First-principles data

Within r2SCAN, a dilute Pd solute in V5SiC2 (I4/mcm) is found to have a ΔH_sol(Pd) of 1.13 eV, a solution energy of Pd at the solubility limit of 1.50 eV and a relaxation volume of the Pd solute of 4.8 Å³.
A dilute Pd solute in Zr3InN (Cmcm) was studied in r2SCAN, where its ΔH_sol(Pd) equals -1.03 eV, its solution energy of Pd at the solubility limit equals 0.54 eV and its relaxation volume of the Pd solute equals -6.5 Å³.
A dilute Pd solute in Ti3Si (P63/mmc) was studied in r2SCAN, where its ΔH_sol(Pd) equals -1.23 eV, its solution energy of Pd at the solubility limit equals 0.14 eV and its relaxation volume of the Pd solute equals 2.9 Å³.
A dilute Pd solute in MnP-type IrSi (Pnma) was studied in r2SCAN, where its ΔH_sol(Pd) equals -0.85 eV, its solution energy of Pd at the solubility limit equals -0.10 eV, its relaxation volume of the Pd solute equals 0.8 Å³ and its binding energy Eb of the Pd–vacancy pair equals -0.19 eV.
Within r2SCAN, a dilute Pd solute in Co3Ir5 (C2/c) is found to have a ΔH_sol(Pd) of 0.22 eV, a solution energy of Pd at the solubility limit of 0.26 eV and a relaxation volume of the Pd solute of 0.6 Å³.
Within r2SCAN, a dilute Pd solute in Mo2C (P-31m) is found to have a ΔH_sol(Pd) of 1.23 eV, a solution energy of Pd at the solubility limit of 1.34 eV and a relaxation volume of the Pd solute of 0.8 Å³.
Pd in dilute solid solution in Ti3NbN4 (#221) was studied in r2SCAN, where its ΔH_sol(Pd) equals 2.62 eV, its solution energy of Pd at the solubility limit equals 2.75 eV and its relaxation volume of the Pd solute equals 4.8 Å³.
Pd in dilute solid solution in tetragonal iron disilicide was studied in r2SCAN, where its ΔH_sol(Pd) equals 0.32 eV, its solution energy of Pd at the solubility limit equals 1.30 eV and its relaxation volume of the Pd solute equals 4.3 Å³.
A dilute Pd solute in ScTiN2 (R-3m) was studied in r2SCAN, where its ΔH_sol(Pd) equals 2.91 eV, its solution energy of Pd at the solubility limit equals 2.97 eV and its relaxation volume of the Pd solute equals 2.8 Å³.